Simulation summary

r²SCAN predicts that H diffusing interstitially in tetragonal titanium trialuminide in I4/mmm (remark: not checked against measurements) has an energy barrier to diffusion parallel to the (001) plane uncorrected for zero-point vibrations of 0.45 eV and a (001) in-plane migration barrier with zero-point correction of 0.46 eV. RPBE on rescaled r2SCAN geometries gives H diffusing interstitially in hexagonal AlNTi2 in P63/mmc (remark: not checked against measurements) an energy barrier to diffusion parallel to the (001) plane uncorrected for zero-point vibrations of 0.36 eV and an activation energy for migration in the (001) plane including r2SCAN zero-point energy of 0.37 eV. r2SCAN+rVV10 on rescaled r2SCAN geometries gives Cl migration by the interstitial mechanism in Ta2N in P-31m (at rest Cl takes a site of N and pushes that atom out) (remark: not checked against measurements; the lowest interstitial has a host atom off its site, which may take a high barrier to reach; the small cell strains the saddle, raising its energy; reaching this path from the most stable site may cost more) an energy barrier to diffusion parallel to the (001) plane uncorrected for zero-point vibrations of 0.56 eV and an activation energy for migration in the (001) plane including r2SCAN zero-point energy of 0.54 eV. r²SCAN gives O diffusing interstitially in tetragonal AlN2Ti in I41/amd (in its equilibrium configuration O kicks out a host N atom and occupies its site) (remark: not checked against measurements; by separate channels that join only at a higher energy) an energy barrier to diffusion parallel to the (001) plane uncorrected for zero-point vibrations of 2.34 eV and a (001) in-plane migration barrier with zero-point correction of 2.33 eV.